crystal  symmetry  case  functional  remark  result
V5Cr4  I4/mmm  -  MACE-MPA-0 (machine-learned potential)  -  G_VRH 82.79 GPa; aggregate Young's modulus Y (VRH) 223.2 GPa; elastic stiffness c11 417.7 GPa; elastic stiffness c12 156.8 GPa; elastic stiffness c13 156.5 GPa; elastic stiffness c33 428.2 GPa
delafossite LaCuO2  R-3m  Te substituting for Cu, 25% Te  HLE17  -  cell spin magnetic moment 1 Bohr magnetons; highest spin moment of any atom 0.314 Bohr magnetons
ZB InAs  -  neutral H at an interstitial site, 32-atom simulation cell, As-rich chemical potentials  r2SCAN  doubtful  energy of formation 1.38 eV
CoAl₃  Cmcm  neutral B at an interstitial site, supercell of 24 atoms  HSE06  -  D(E) averaged from about 0.4 eV below to about 0.4 eV above EF 0.242 states/eV per atom
Cs₂IrCl₄Br₂(100) surface  I4/mmm  film thickness 3.7 Å  r2SCAN  -  net magnetization 0.11 μB/atom
Zr₃Pt₃ZnGa₂  Amm2  -  PBEsol  -  mean atomic volume 17.2 Å3/atom
Rh2Cd5  Pbam  neutral Rh vacancy, 28-atom cell  r2SCAN  -  average outward relaxation of the first-neighbor shell around the defect -0.024 Å; maximum host-atom displacement 0.148 Å
Nb₂Ni₇(001) surface  C2/m  film thickness 11.7 Å  PBEsol  -  vacuum work function 5.19 eV
MgZn₃O₄  C2/m  Ni at the Zn position (site 2 of 2), with 8.33% nickel  PBEsol+DMFT  -  long-time d-shell moment in the paramagnet (maximum over sites) 1.911 Bohr magnetons; largest instantaneous d-electron local moment 1.936 Bohr magnetons
SrPb₂Te₂Se  C2  -  HSE12s  -  calculated band gap 1.58 eV
MgNiN  P4₂/mmc  -  LDA  -  D(E) averaged from about 0.4 eV below to about 0.4 eV above EF 0.616 states/eV per atom
TaCu₂Zn₃(110) surface  P4/mmm  film thickness 8.0 Å  PBEsol  -  vacuum work function 4.48 eV
TlGeSbBr₆(112̄0) surface  P312  film thickness 10.7 Å  HISS  doubtful: the cells may differ in a second way, such as a distortion that only some of them made, so their differences needn't come from the stated change  calculated band gap 3.27 eV
IrAsTe(010) surface  Pca2₁  film thickness 12.3 Å  r2SCAN+D3(BJ)  -  valence band maximum below the vacuum level 5.13 eV
ScAg₂InO₄(101̄0) surface  P3̄m1  film thickness 14.0 Å  BLYP  -  E_vac − E_CBM 4.37 eV
In₄AlAs₅  I4̄  -  MACE-MPA-0+D3(BJ) (machine-learned potential)  -  minimum optical phonon frequency ω_min at the Γ point (imaginary modes negative) 61.03 cm^-1
ZrCoCu2  I4/mmm  neutral Co-on-Cu antisite, 36-atom cell, from the pure elements  r2SCAN  -  energy of formation 0.29 eV
Ti4TaCo3  P4/mmm  -  PBEsol  -  mean atomic volume 13.7 Å3/atom
Ba₂Zn₇Al  P4̄m2  -  HSEsol  -  D(E) averaged from about 0.4 eV below to about 0.4 eV above EF 0.534 states/eV per atom
double perovskite LiLa₂MoO₆  -  -  PBEsol+DMFT  -  long-time d-shell moment in the paramagnet (maximum over sites) 0.812 Bohr magnetons; largest instantaneous d-electron local moment 1.624 Bohr magnetons
HfSnS₄  P2₁/m  -  HSE06+D3  -  calculated band gap 2.11 eV
CuO  P4₂/mmc  -  r2SCAN+rVV10  -  D(E) averaged from about 0.4 eV below to about 0.4 eV above EF 0.565 states/eV per atom
BaFeRhP₂  I4̄m2  -  HSE06  -  D(E) averaged from about 0.4 eV below to about 0.4 eV above EF 0.291 states/eV per atom; G_VRH 62.50 GPa; aggregate Young's modulus Y (VRH) 155.0 GPa; elastic stiffness c11 224.5 GPa; elastic stiffness c12 61.81 GPa; elastic stiffness c13 54.51 GPa
Zr₄S₇Se  Cm  sheet, 2 ML  rVV10  -  E_vac − E_CBM 5.44 eV